Calculated properties

## non-crystalline In-Zn oxide of metal composition In:Zn = 1:1, Zn atom (bonded to 4 O; 3.62 Å from the defect) at interstitial H (charge -1; as H on metal; nearest metals In at 1.8 Å, In at 2.0 Å, In at 2.9 Å, In at 2.9 Å and In at 3.0 Å)
r2SCAN results
remark: not checked against measurements; a learned potential made the glass; usually not the lowest form at this charge; without the cell's charged background, about 0.2 eV higher per unit of positive charge; with the core hole its sign may differ
Zn 1s binding energy shift in the initial-state approximation, relative to the Zn mean in the pristine film: -0.02 eV
Zn 1s binding energy shift in the initial-state approximation, relative to the same atom without the defect: 0.00 eV

## gas-phase dissociative ionization e⁻ + CF3COMe → CH3C(O)CF2 + F⁺ + 2 e⁻, parent molecule: 1,1,1-trifluoroacetone
CCSD(T)//ωB97X-D3(BJ) results
thermochemical threshold at 0 K: 22.36 eV

## reaction HCl* → Cl* + H* on Al/Ni-terminated NiAl(110) precovered with 8.5 O per nm², slab area 0.94 × 10⁻¹⁴ cm² per cell
harmonic transition-state theory on rev-vdW-DF2 results
remark: this method missed its lab check on clean surfaces' barriers; the surface itself rearranges; the layer rearranges into a higher form than its reference, and a lower one may exist; the barrier may be too high, as the path starts above the reactants' lowest state
base-10 logarithm of the per-site reverse rate constant in s⁻¹ at 300 °C and unit coverages: 3.3

## the fcc Cu(111) / 4 atomic planes of bcc Ta(110) / fcc Cu(111) junction, listed from the bottom up, matched at 14:10:14 surface cells, strained by up to 2.1%, each crystal's close-packed rows turned from the last one's by 9° then 9°, the two leads twinned
RPBE results
remark: the same calculation in r2SCAN missed its lab check; an idealized interface
Ta/upper Cu interface work of adhesion: 2.76 J/m²

## monoclinic HfO2 (P2_1/c), H_{i}–Mg_{Hf} complex, charge 0, spin 1/2, about C1 symmetry, nucleus: Hf with 7 O at 2.04 to 2.27 Å, 2.1 Å from the atom with the most spin
PBEsol on HSE06 geometries results
remark: this charge is never the stable one; the isotropic part lacks core polarization
¹⁷⁷Hf isotropic hyperfine parameter a_iso: -13.6 MHz
axial hyperfine constant b of hafnium-177 with A∥ = a + 2b: -0.39 MHz

## MgO (Fm-3m), N on O's site
r2SCAN results
remark: the spin is unsure
μ_N in the PAW sphere at defect charge state q = 0: 0.51 Bohr magnetons

## gas-phase reaction AlH2(CH3CH(CH3)O) → AlH(CH3CH(CH3)O) + H
CCSD(T)//PBE0-D3(BJ) results
remark: not checked against measurements
enthalpy change for the reaction at 298 K: 355.5 kJ mol⁻¹

## bulk SiGe (F-43m) in which Sb substitutes for 6.25% of the Ge (N_Sb = 1.5×10²¹ cm⁻³), ordered alloy, periodically repeated neutral dopants, lattice constants fixed at the undoped r2SCAN values, no SOC
LAK on r2SCAN geometries results
remark: not checked against measurements
doped-to-undoped band velocity ratio at the Fermi surface, corrected for supercell band folding: 1
Bloch spectral weight of the unfolded band at the Fermi level EF: 96 %
site-projected band weight on Sb (Fermi surface): 8.5 %
fraction of the band on the replaced host atom prior to doping, at the Fermi surface: 3.3 %

## rocksalt Al0.67Sc0.33N co-doped with 2.08% Ca on the cation sublattice and 2.08% O on the anion sublattice, zero external stress, random alloy modelled by one Al31Sc16CaN47O SQS
r2SCAN+rVV10 results
mean Bader net atomic charge on aluminum: 2.52 e
mean Bader net atomic charge on scandium: 1.90 e
mean Bader net atomic charge on calcium: 1.39 e
mean Bader net atomic charge on nitrogen: -2.30 e
mean Bader net atomic charge on oxygen: -1.60 e

## aqueous Zr(OH)3-NHZr(OH)3, before any attack on the bond shown by the dash, its lowest tautomer has a proton moved
B3LYP-D4/C-PCM results
Zr-N bond distance (bond to the leaving group): 2.279 Å

## single N-for-O substitution in an amorphous oxide with cation composition In:Ga:Zn = 2:3:1, O site, original bond lengths 1.83 Å (Ga), 2.01 Å (In), 2.33 Å (In), Fermi energy at the CBM, relative to ½N2 and ½O2
DD-PBE0 results
remark: a learned potential made the glass; not checked against measurements, and a related check on crystals missed; a single hole may be bound too weakly; one site in one model
formation energy of the defect in the 0 charge state: 4.50 eV

## rock-salt MgO, (001) film clamped to the lattice of TiN, space group I4/mmm
r2SCAN+rVV10 results
remark: not checked against measurements; functionals give different space groups
mean distance between magnesium and its coordinating neighbours: 2.102 Å
minimum bond length around Mg: 2.083 Å
ECoN(Mg): 6
maximum displacement d_max of Mg from its ideal site: 0.00 Å
maximum displacement d_max of O from its ideal site: 0.00 Å